First-principles data

According to r²SCAN with half a core hole, an O atom (neighbours In at 2.07 Å (which has 5 O), In at 2.09 Å (6 O), In at 2.20 Å (6 O); 3.6 Å from the defect) at an O vacancy (charge 0; the missing O was bonded to 2 In, 1 Ga and 1 Zn; nearest metals In at 1.6 Å, In at 2.0 Å, Zn at 2.5 Å, Ga at 2.8 Å and Zn at 3.6 Å) in amorphous mixed oxide of indium, gallium and zinc in the atomic proportions 5:1:3 (broadening = 1 eV, energy calibrated to expt. ZnO peak) (remark: not checked against measurements; a learned potential made the glass) has an absolute height of the 1st of 2 peaks in the oxygen K-edge absorption spectrum of 1.09 Mb and an absolute height of the 2nd of 2 peaks in the oxygen K-edge absorption spectrum of 0.95 Mb.
According to r²SCAN with a full core hole, an O atom (neighbours Ga at 1.84 Å (which has 4 O), Zn at 2.06 Å (5 O), Zn at 2.08 Å (5 O), Zn at 2.15 Å (4 O)) in amorphous mixed oxide of indium, gallium and zinc in the atomic proportions 1:1:2 (pristine, quenched model 3, 1 eV broadening, energies calibrated against the measured ZnO peak) (remark: not checked against measurements; a learned potential made the glass) has an absolute height of the 1st of 2 peaks in the oxygen K-edge absorption spectrum of 1.14 Mb and an absolute height of the 2nd of 2 peaks in the oxygen K-edge absorption spectrum of 0.65 Mb.
According to r²SCAN with half a core hole, an O atom (neighbours Ga at 1.89 Å (which has 3 O), Zn at 1.98 Å (4 O), Zn at 2.06 Å (5 O), Zn at 2.08 Å (5 O); 2.72 Å from the defect) at an O vacancy (charge 0; the missing O was bonded to 3 Ga; nearest metals Ga at 1.4 Å, Ga at 1.6 Å, Ga at 3.3 Å, Zn at 3.3 Å and Zn at 3.3 Å) in amorphous mixed oxide of indium, gallium and zinc in the atomic proportions 1:3:2 (broadening = 1 eV, energy calibrated to expt. ZnO peak) (remark: not checked against measurements; a learned potential made the glass) has an absolute height of the 1st of 3 peaks in the oxygen K-edge absorption spectrum of 0.91 Mb, an absolute height of the 2nd of 3 peaks in the oxygen K-edge absorption spectrum of 0.85 Mb and an O K-edge absorption cross section at the 3rd of 3 peaks of 1.23 Mb.
According to LAK with a full core hole on r²SCAN geometries, an O atom (of a hydroxyl; neighbours Ga at 1.98 Å (which has 5 O), In at 2.20 Å (6 O), Zn at 2.30 Å (5 O); H at 0.969 Å; 0.97 Å from the defect) at interstitial H (charge +1; as a hydroxyl; nearest metals Zn at 2.5 Å, Ga at 2.5 Å, In at 2.6 Å, Zn at 2.6 Å and In at 2.9 Å) in amorphous-phase InGaZnO4 (broadening = 1 eV, energy calibrated to expt. ZnO peak) (remark: not checked against measurements; a learned potential made the glass; includes a lasting rearrangement of the glass) has an absolute height of the 1st of 2 peaks in the oxygen K-edge absorption spectrum of 1.18 Mb and an absolute height of the 2nd of 2 peaks in the oxygen K-edge absorption spectrum of 0.89 Mb.
At the r²SCAN with a full core hole level, an O atom (neighbours Ga at 1.91 Å (which has 4 O), In at 2.16 Å (5 O), In at 2.18 Å (6 O), In at 2.33 Å (6 O); 2.5 Å from the defect) at an O vacancy (charge 0; the missing O was bonded to 3 In and 1 Ga; nearest metals In at 2.1 Å, In at 2.1 Å, Ga at 2.2 Å, In at 2.4 Å and In at 2.6 Å) in amorphous mixed oxide of indium, gallium and zinc in the atomic proportions 3:1:1 (broadening = 1 eV, energy calibrated to expt. ZnO peak) (remark: not checked against measurements; a learned potential made the glass; it may ionize in a larger cell) shows an absolute height of the 1st of 4 peaks in the oxygen K-edge absorption spectrum of 1.03 Mb, an absolute height of the 2nd of 4 peaks in the oxygen K-edge absorption spectrum of 0.81 Mb, an O K-edge absorption cross section at the 3rd of 4 peaks of 0.67 Mb and a σ_abs at the 4th of 4 O K-edge maxima of 0.37 Mb.
According to r²SCAN with a full core hole, an O atom (neighbours Ga at 1.92 Å (which has 4 O), Ga at 2.09 Å (5 O), In at 2.25 Å (6 O), In at 2.28 Å (6 O)) in non-crystalline In-Ga oxide of metal composition In:Ga = 1:1 (pristine, quenched model 1, 1 eV broadening, energies calibrated against the measured ZnO peak) (remark: not checked against measurements; a learned potential made the glass) has an absolute height of the 1st of 3 peaks in the oxygen K-edge absorption spectrum of 1.27 Mb, an absolute height of the 2nd of 3 peaks in the oxygen K-edge absorption spectrum of 0.97 Mb and an O K-edge absorption cross section at the 3rd of 3 peaks of 0.99 Mb.
According to LAK with a full core hole on r²SCAN geometries, an O atom (neighbours Ga at 1.80 Å (which has 4 O), Zn at 1.88 Å (4 O), In at 2.17 Å (6 O)) in amorphous mixed oxide of indium, gallium and zinc in the atomic proportions 2:1:1 (pristine, quenched model 3, 1 eV broadening, energies calibrated against the measured ZnO peak) (remark: not checked against measurements; a learned potential made the glass) has an absolute height of the 1st of 3 peaks in the oxygen K-edge absorption spectrum of 0.78 Mb, an absolute height of the 2nd of 3 peaks in the oxygen K-edge absorption spectrum of 0.86 Mb and an O K-edge absorption cross section at the 3rd of 3 peaks of 0.80 Mb.
According to r²SCAN with a full core hole, an O atom (neighbours Ga at 1.84 Å (which has 4 O), Zn at 1.94 Å (5 O), In at 2.33 Å (5 O), In at 2.36 Å (6 O)) in amorphous mixed oxide of indium, gallium and zinc in the atomic proportions 3:1:2 (pristine, quenched model 2, 1 eV broadening, energies calibrated against the measured ZnO peak) (remark: not checked against measurements; a learned potential made the glass) has an absolute height of the 1st of 4 peaks in the oxygen K-edge absorption spectrum of 0.92 Mb, an absolute height of the 2nd of 4 peaks in the oxygen K-edge absorption spectrum of 0.96 Mb, an O K-edge absorption cross section at the 3rd of 4 peaks of 0.91 Mb and a σ_abs at the 4th of 4 O K-edge maxima of 0.38 Mb.
According to r²SCAN with a full core hole, an O atom (neighbours Ga at 1.88 Å (which has 4 O), In at 2.14 Å (5 O), In at 2.40 Å (6 O)) in amorphous mixed oxide of indium, gallium and zinc in the atomic proportions 10:1:1 (pristine, quenched model 4, 1 eV broadening, energies calibrated against the measured ZnO peak) (remark: not checked against measurements; a learned potential made the glass) has an oxygen K-shell absorption cross-section σ at the spectrum's only peak of 1.17 Mb.
According to r²SCAN with half a core hole, an O atom (neighbours In at 2.10 Å (which has 5 O), In at 2.17 Å (5 O), In at 2.27 Å (5 O), In at 2.39 Å (6 O); 2.72 Å from the defect) at an O vacancy (charge 0; the missing O was bonded to 4 In; nearest metals In at 2.0 Å, In at 2.0 Å, In at 2.4 Å, In at 2.7 Å and In at 4.0 Å) in amorphous-phase In2O3 (broadening = 1 eV, energy calibrated to expt. ZnO peak) (remark: not checked against measurements; a learned potential made the glass; it may ionize in a larger cell) has an absolute height of the 1st of 3 peaks in the oxygen K-edge absorption spectrum of 1.26 Mb, an absolute height of the 2nd of 3 peaks in the oxygen K-edge absorption spectrum of 0.86 Mb and an O K-edge absorption cross section at the 3rd of 3 peaks of 0.41 Mb.
At the r²SCAN with a full core hole level, an O atom (neighbours Zn at 1.84 Å (which has 4 O), Zn at 1.97 Å (4 O), In at 2.05 Å (5 O)) in amorphous mixed oxide of indium, gallium and zinc in the atomic proportions 1:1:4 (pristine, quenched model 3, 1 eV broadening, energies calibrated against the measured ZnO peak) (remark: not checked against measurements; a learned potential made the glass) shows an absolute height of the 1st of 4 peaks in the oxygen K-edge absorption spectrum of 0.74 Mb, an absolute height of the 2nd of 4 peaks in the oxygen K-edge absorption spectrum of 0.83 Mb, an O K-edge absorption cross section at the 3rd of 4 peaks of 0.66 Mb and a σ_abs at the 4th of 4 O K-edge maxima of 0.41 Mb.
According to r²SCAN with half a core hole, an O atom (neighbours Zn at 1.98 Å (which has 4 O), In at 2.05 Å (5 O), In at 2.16 Å (6 O)) in non-crystalline In-Zn oxide of metal composition In:Zn = 1:1 (pristine, quenched model 2, 1 eV broadening, energies calibrated against the measured ZnO peak) (remark: not checked against measurements; a learned potential made the glass) has an absolute height of the 1st of 3 peaks in the oxygen K-edge absorption spectrum of 0.97 Mb, an absolute height of the 2nd of 3 peaks in the oxygen K-edge absorption spectrum of 1.16 Mb and an O K-edge absorption cross section at the 3rd of 3 peaks of 0.40 Mb.